DFT results

| compound | symmetry | system | theory | remark | result |
|---|---|---|---|---|---|
| Ru diffusion in bulk Rh | - | - | PBEsol | the same calculation in r2SCAN missed its lab check; not relaxed in its magnetic state | migration energy of the Ru–vacancy pair on Rh sites 2.41 eV |
| conversion of adsorbed Ir(CH2CHCH2)2 and adsorbed oxygen into adsorbed Ir(CH2CHCH2)(CH2CHCH) and adsorbed OH on Ir(100) | - | - | harmonic transition-state theory on optB88-vdW//rev-vdW-DF2 | the same calculation in rev-vdW-DF2 missed its lab check on barriers | log10 of the forward rate constant in site⁻¹ s⁻¹ at 200 °C and unit coverages 4.4; log10 of the forward rate constant in site⁻¹ s⁻¹ at 300 °C and unit coverages 5.8; log10 of the forward rate constant in site⁻¹ s⁻¹ at 400 °C and unit coverages 6.8; log10 kb (s⁻¹ per site, unit coverages) at 300 °C 2.7 |
| reactant complex of the gas-phase protolysis Pt(CH3)(NH2)2Cp + NH3 → Pt(NH2)3Cp + CH4 | - | singlet | ωB97X-D3(BJ) | - | r(Pt–C) of the scissile bond 2.01 angstrom; Mayer bond order of the Pt–C bond broken in the reaction 1.04; r(H–N) of the scissile bond 1.01 angstrom; Mayer bond order of the H–N bond broken in the reaction 0.94; r(Pt–N) for the bond made in the reaction 2.11 angstrom; MBO(Pt–N) for the bond formed during the reaction 0.55 |
| elementary step CH3OH* → CH2OH* + H* on Ru(0001) precovered with 1.9 cyclopentadienyl groups per nm² | - | 1.59 nm² cell | r2SCAN+rVV10//rev-vdW-DF2 | the same calculation in rev-vdW-DF2 missed its lab check on clean surfaces' barriers | Ea from the adsorbed reactant 0.71 eV; activation barrier for the back reaction starting from separately adsorbed products 0.99 eV |
| MeOH adsorbed on bare Ge(111), with adatoms and rest atoms (2×2) | - | coverage 0.60 per nm², intact | ωB97M-V//r2SCAN+rVV10 | the same calculation in r2SCAN+rVV10 missed its lab check | binding energy to the surface (negative if bound) -0.40 eV |
| otherwise H-covered Si(110) | - | reaction Ga(CH3)2* + H* → GaCH3* + CH4(g) (elimination from an adsorbed fragment; the group's CH3 leaves with the other site's H) at two bonded surface atoms (Ge-Ga(CH3)2 and Ge-H), 1.25 nm² cell | r2SCAN+rVV10 | its k-points omit Γ, so the gap may be too wide | E_LUMO of the reacted slab vs. vacuum (any gas-phase product removed) -2.92 eV |
| atomic N adsorbed on GaN(0001), with three F for every four top Ga atoms | - | coverage 0.95 per nm² | r2SCAN+rVV10 | the slab has an unscreened polarization field; a bond of the surface opens | q_ads (Bader, net) -0.71 e; vacuum-level change caused by the adsorbate 0.04 eV; absolute Hirshfeld spin moment of the adsorbate 0.55 Bohr magnetons |
| O vacancy with added F near the interface of monoclinic HfO2(001) on amorphous SiO2 | - | 2.0 Å into the amorphous SiO2 from interface 1 | HISS | one site in one model; a nearby site is lower; a lower state of another sort isn't counted; the passivant doesn't stay bonded at the defect; not checked against measurements | binding energy with respect to atomic F (positive = exothermic binding), q = 0 → 0 5.62 eV |
| single Tl impurity in porous organosilicate glass (SiCOH) with methyl groups numbering two-thirds of the Si atoms | - | mean over cells' lowest sites | PBEsol on r2SCAN geometries | not checked against measurements; the glass is a bond-switching model; inside a band | (+2/+1) CTL above the VBM -1.32 eV |
| monoclinic HfO2 | P2_1/c, monoclinic | complex of tin at the hafnium position and lithium at an interstitial site, charge 0, spin 1/2, about C1 symmetry, nucleus: O with 3 Hf at 2.15 to 2.23 Å and 1 Sn at 2.17 Å, 2.17 Å from the atom with the most spin | r2SCAN on HSE06 geometries | this charge is never the stable one | ¹⁷O CQ -1.41 MHz; Voronoi spin population of the atom 0.070 electrons |
| Si2H6 adsorbed on bare hexagonal La2O3(0001) | - | coverage 0.83 per nm², reacted: split into SiH3 (on O) and SiH3 (on La), 1 Si-Si bond opened | HSE06-D3//r2SCAN+rVV10 | not checked against measurements; other products may be lower | adsorption energy with surface reaction, referenced to the gas-phase molecule (exothermic negative) -1.35 eV |
| amorphous Al2O3 with 7.2 OH groups/nm² | - | surface Al atom (bonded to 4 O, and to O of the adsorbate; 1.7 Å below the adsorbate-free surface's top heavy atom) beside intact adsorbed Hf(OtBu)4, coverage 0.45 per nm² | r2SCAN on r2SCAN+rVV10 geometries | one small patch, and a learned potential made the glass; the surface is metastable, as it has a lower form; partly dissociated, with a bond stretched by over 18%; a bond of the surface opens | ground-state partial charge on Al from Bader analysis 2.52 e; net Bader charge of the core-ionized aluminum atom, core-hole charge included 2.96 e |
| SiO2(101) (α-cristobalite, 4.9 single silanols/nm²) | - | band of the O-H stretch of OH bonded to Hf (the lower in wavenumber of 2 such; one mode per cell) at the reacting site after the step Hf-O-H* + SiH(NMe2)3 → Hf-O-SiH(NMe2)2* + HNMe2 (earlier: HfCl4 binds at O-H and loses Cl as HCl, then H2O replaces the grafted group's Cl with OH, releasing HCl (three times)), 1.6 nm² cell | PBEsol | not checked against measurements; the product may have lower forms; rough, from few k-points | infrared intensity per cell, sum of the two in-plane polarizations 51 km/mol |
| Nb_4/Si(100)-p(2×2), clean, asymmetric dimers | - | lowest form found, unreacted with the surface | r2SCAN+rVV10 | this method missed its lab check; an atom lies within the surface; the intact adatom is only metastable; the flat form isn't level | binding energy per atom relative to isolated adatoms (positive = bound) 0.44 eV |
| pristine NiAl(110) | - | ordered monolayer of the phosphonic acid C10H6F17O3P (R-PO(OH)2 → RPO3* + H2, R = 1H,1H,2H,2H-perfluorodecyl) | r2SCAN+rVV10 on rev-vdW-DF2 geometries | this kind of calculation missed its lab check | grafting density giving the lowest per-molecule energy (of 2.47, 2.89 and 3.46) 3.46 molecules/nm² |
| TiN(001)/a-ZrO2/TiN(001) stack with 5.2 extra O atoms per nm² | - | N atom (bonded to 5 Ti at 2.06 to 2.15 Å; 3.1 Å from the defect's centre; in the electrode's outer plane) at N on O's site (2.0 Å into the amorphous ZrO2 from the electrode's outer plane) in a stack | r2SCAN | one small model of the interface | Bader partial charge q of nitrogen (ground state) -1.67 e |